First-principles data

formula, symmetry, theory, excess of the minimum direct energy gap over E_g as predicted by the optimally tuned hybrid [eV]
tetragonal BaZrN₂, P4/nmm, "an optimally tuned hybrid (PBE-based, with a spin-orbit correction)", 0.00
AgI, P63mc, "an optimally tuned hybrid (PBE-based, with a spin-orbit correction)", 0.00
Zn2NCl, Pna21, "an optimally tuned hybrid (PBE-based, with a spin-orbit correction)", 0.01
monoclinic ordered CuAlTe₁.₅S₀.₅, C2, "an optimally tuned hybrid (PBE-based, with a spin-orbit correction)", 0.00
monoclinic Tl₄As₂S₅, Cm, "an optimally tuned hybrid (PBE-based, with a spin-orbit correction)", 0.37
orthorhombic BaYCuS₃, Cmcm, "an optimally tuned hybrid (PBE-based, with a spin-orbit correction)", 0.27
trigonal Mg₂Al₂Se₅, P3̄m1, "an optimally tuned hybrid (PBE-based, with a spin-orbit correction)", 0.00
monoclinic MgBe₂Se₃, Cc, "an optimally tuned hybrid (PBE-based, with a spin-orbit correction)", 0.44
Mg2HgTe3, Imm2, "an optimally tuned hybrid (PBE-based, with a spin-orbit correction)", 0.00
yttrium gallium garnet (YGG), -, "an optimally tuned hybrid (PBE-based, with a spin-orbit correction)", 0.00
4H-tin(IV) selenide, -, "an optimally tuned hybrid (PBE-based, with a spin-orbit correction)", 0.34
cuprite dicopper oxide, -, "an optimally tuned hybrid (PBE-based, with a spin-orbit correction)", 0.00